formula; case; method; result
gaseous Zr(SiMe3)Cl3; -; PBE0-D3(BJ); "Zr-Si distance (centre to ligand) 2.720 Å; Zr-Cl distance (centre to ligand) 2.325 Å; intrinsic atomic orbital charge on the central Zr 1.10 e; Bader charge on the central Zr 2.02 e"
gaseous Zr(SiMe3)Cl3⁺; doublet, cation of: trichloro(trimethylsilyl)zirconium; ωB97X-D3(BJ); "Zr-Si distance 2.879 Å; Zr-Cl distance (center to ligand) 2.289 Å; Cl-Zr-Cl angle 119 degrees; smallest Cl-Zr-Si angle 95 degrees; largest Cl-Zr-Si angle 96 degrees"
gas-phase silylation reaction ZrF₄ + SiH₄ → Zr(SiH₃)F₃ + HF; -; ωB97X-D3(BJ); "Zr-Si distance (new bond in the first product) 2.72 Å; Zr-Si Mayer bond order (new bond in the first product) 0.92; Hirshfeld charge on the Zr in the first product 0.88 e; H-F distance (new bond in the second product) 0.93 Å; H-F Mayer bond order (new bond in the second product) 0.97"
gaseous Zr(SiCl3)(NMe2)3; -; PBE0-D3(BJ); "Zr-Si distance (centre to ligand) 2.754 Å; Zr-N distance (centre to ligand) 2.017 Å; intrinsic atomic orbital charge on the central Zr 1.17 e; Bader charge on the central Zr 2.21 e"
gaseous Zr(SiCl3)Cl3⁻; doublet, anion of: trichloro(trichlorosilyl)zirconium; ωB97X-D3(BJ); "Zr-Si distance 2.668 Å; shortest Zr-Cl distance (center to ligand) 2.390 Å; longest Zr-Cl distance (center to ligand) 2.411 Å; smallest Cl-Zr-Cl angle 109 degrees; largest Cl-Zr-Cl angle 126 degrees; smallest Cl-Zr-Si angle 98 degrees"